First-principles data

tetragonal Cu2CaSiP [I4mm, No. 107]
functional: DFT (LDA)
V/N: 15 A^3/atom